Calculations on gaseous PMe(iPr) (name: isopropyl(methyl)phosphorus) with ωB97M-V//ωB97X-D3(BJ) (remark: not checked against measurements) yield an adiabatic electron affinity of 0.78 eV. Calculations on gaseous SiF3(Me-amd) (name: (N,N'-dimethylacetamidinato)trifluorosilane) with r2SCAN-D4//ωB97X-D3(BJ) (remark: not checked against measurements; the ion is at best metastable; a dipole-bound anion wouldn't show in this basis) yield an adiabatic electron affinity of 0.05 eV.